DFT results

[r2SCAN] Ga substituting for Si at the NiSi2(001)/Si(001) interface, 1.69×10¹⁴ per cm² (remark: an idealized interface; this method failed its lab check): ΔSBH for electrons (doped − undoped) = 0.04 eV
[r2SCAN] Zr in place of Ti at the interface of Ti5Si3(10-11) on Si(001), 1.69×10¹⁴ per cm² (remark: an idealized interface; this method failed its lab check): ΔSBH for electrons (doped − undoped) = -0.06 eV
[HSE06] interfacial P occupying the N site at the Pt(001)/GaN(0001) contact, 1.42×10¹⁴ per cm² (remark: carriers limit the shift; a coarse k-mesh; a lone dopant may differ; an idealized interface; the same calculation in r2SCAN failed its lab check on Si and Ge): ΔSBH for electrons (doped − undoped) = -1.16 eV
[HSE06] La_Ti substitutional defect at the Si(001)/C49-TiSi2(010) interface, 1.69×10¹⁴ per cm² (remark: a lone dopant may differ; an idealized interface; the same calculation in r2SCAN failed its lab check): ΔSBH for electrons (doped − undoped) = -0.04 eV
[r2SCAN] B substituting for Si at the TiN(111)/Si(111) interface, 0.65×10¹⁴ per cm² (remark: an idealized interface; this method failed its lab check): ΔSBH for electrons (doped − undoped) = 0.05 eV
[r2SCAN] H interstitial at the PtSi/Si0.5Ge0.5 interface with PtSi(110) ∥ Si0.5Ge0.5(111), 1.25×10¹⁴ per cm² (remark: another sort of site lies lower; the Fermi level reaches a band edge; an idealized interface; this method failed its lab check): ΔSBH for electrons (doped − undoped) = 0.00 eV
[HSE06] Be in place of Ga at the interface of Pd(001) on GaN(0001), 1.42×10¹⁴ per cm² (remark: a coarse k-mesh; a lone dopant may differ; an idealized interface; the same calculation in r2SCAN failed its lab check on Si and Ge): ΔSBH for electrons (doped − undoped) = -0.04 eV
[r2SCAN] substitutional Sb on the Si site at the Y3Si5(0001)/Si(111) interface, 1.3×10¹⁴ per cm² (remark: the Fermi level reaches a band edge; a lone dopant may differ; an idealized interface; this method failed its lab check): ΔSBH for electrons (doped − undoped) = -0.07 eV
[r2SCAN] H interstitial at the NiSi(001)/Si(001) interface, 1.12×10¹⁴ per cm² (remark: an idealized interface; this method failed its lab check): ΔSBH for electrons (doped − undoped) = -0.01 eV
[r2SCAN] Co_Mo substitutional defect at the interface between MoSi2(110) and Si(111), 1.95×10¹⁴ per cm² (remark: an idealized interface; this method failed its lab check): ΔSBH for electrons (doped − undoped) = -0.24 eV
[HSE06] In in place of Ge at the interface of Al(001) on Ge(001), 1.55×10¹⁴ per cm² (remark: an idealized interface; the same calculation in r2SCAN failed its lab check): ΔSBH for electrons (doped − undoped) = 0.11 eV
[HSE06] B_Si substitutional defect at the Ti3SiC2(0001)//4H-SiC(0001) interface, 3.05×10¹⁴ per cm² (remark: a lone dopant may differ; an idealized interface; the same calculation in r2SCAN failed its lab check on Si and Ge): ΔSBH for electrons (doped − undoped) = -0.08 eV